Computed values

When NaCd(BF4)F2 [C2] is calculated with r²SCAN shifted to the HSE06 gap, the b-axis refractive index at 589 nm is 1.40, the refractive index (589 nm, 36° from c) is 1.40 and the n (λ = 589 nm, E at 38° to a) is 1.41.
When LaAgBr4 [C2/m] is calculated with r²SCAN+rVV10 shifted to the HSE06 gap, the n_a(589 nm) is 1.97, the b-axis refractive index at 589 nm is 2.04 and the RI (λ = 589 nm, ⊥ ab plane) is 2.05.